Computed values

crystal & symmetry & method & remark & result \\
\hline
AuCNS & Pnnm & M11-L & doubtful & direction-averaged hole mass m$_{h}$ (harmonic mean) 0.837 m0 \\
InAl$_{2}$P$_{2}$N & I$\bar{4}$m2, tetragonal & LDA & - & direction-averaged hole mass m$_{h}$ (harmonic mean) 0.199 m0; G$_{VRH}$ 47.43 GPa; Young's modulus (Voigt–Reuss–Hill average) 123.0 GPa; elastic stiffness c11 184.5 GPa; elastic stiffness c12 65.23 GPa \\
Ag2GeCdCl6 & R3 & MS1 & - & direction-averaged hole mass m$_{h}$ (harmonic mean) 1.724 m0 \\
Zn$_{2}$SnGePAs$_{3}$ & P1, triclinic & r²SCAN & - & direction-averaged hole mass m$_{h}$ (harmonic mean) 0.122 m0; highest Γ-point phonon frequency of the simulation cell 344.1 1/cm; ΔE$_{mix}$ vs. C2 Zn$_{2}$Ge$_{2}$PAs$_{3}$ and C2 Zn$_{2}$Sn$_{2}$PAs$_{3}$ 6.418 meV atom⁻¹ \\
BaSrPtO$_{3}$ & C2/m, monoclinic & r²SCAN & - & direction-averaged hole mass m$_{h}$ (harmonic mean) 1.674 m0 \\
BeZn$_{5}$Se$_{6}$ & P3m1, trigonal & TASK & - & direction-averaged hole mass m$_{h}$ (harmonic mean) 0.443 m0 \\
Ba$_{3}$Br$_{5}$Cl & Amm2, orthorhombic & r²SCAN & doubtful & direction-averaged hole mass m$_{h}$ (harmonic mean) 1.349 m0 \\
LiRhS$_{2}$ & P$\bar{3}$m1, trigonal & GGA-PBEsol & - & direction-averaged hole mass m$_{h}$ (harmonic mean) 1.141 m0; G$_{VRH}$ 41.55 GPa; Young's modulus (Voigt–Reuss–Hill average) 105.5 GPa; elastic stiffness c11 177.1 GPa; elastic stiffness c12 63.41 GPa \\
Rb2Li2HfSe4 & C222 & r²SCAN & - & direction-averaged hole mass m$_{h}$ (harmonic mean) 0.992 m0; highest Γ-point phonon frequency of the simulation cell 409.1 1/cm \\
SnGe$_{2}$SiO$_{8}$ & Cmmm, orthorhombic & r²SCAN & - & direction-averaged hole mass m$_{h}$ (harmonic mean) 1.415 m0; G$_{VRH}$ 145.8 GPa; Young's modulus (Voigt–Reuss–Hill average) 366.2 GPa; ν$_{VRH}$ 0.256; speed of sound (longitudinal, polycrystalline) 8.563 km s⁻¹ \\
In$_{2}$MnHgF$_{6}$ & Fm$\bar{3}$m, cubic & GGA-PBEsol & - & direction-averaged hole mass m$_{h}$ (harmonic mean) 2.254 m0; highest spin magnetic moment among all atomic sites 2.586 μB \\
SnZnTe2 & R3m & EV93 & - & direction-averaged hole mass m$_{h}$ (harmonic mean) 0.261 m0 \\
Cd$_{2}$SnSiP$_{4}$ & I$\bar{4}$2m, tetragonal & GGA-PBEsol & doubtful: the gap is so narrow that the bands may be inverted & direction-averaged hole mass m$_{h}$ (harmonic mean) 0.115 m0 \\
MgLu$_{2}$SiO$_{6}$ & R$\bar{3}$, rhombohedral & WC & doubtful & direction-averaged hole mass m$_{h}$ (harmonic mean) 0.946 m0 \\
ordered Ga$_{0.8}$Al$_{0.2}$P & Imm2, orthorhombic & GGA-PBEsol & - & direction-averaged hole mass m$_{h}$ (harmonic mean) 0.234 m0; G$_{VRH}$ 51.37 GPa; Young's modulus (Voigt–Reuss–Hill average) 128.3 GPa; ν$_{VRH}$ 0.249; estimated Vickers hardness (empirical correlation) 7.756 GPa \\
CdAlSbS & R3m, rhombohedral & r²SCAN & - & direction-averaged hole mass m$_{h}$ (harmonic mean) 0.227 m0; G$_{VRH}$ 25.08 GPa; Young's modulus (Voigt–Reuss–Hill average) 65.42 GPa; elastic stiffness c11 94.28 GPa; elastic stiffness c12 36.65 GPa \\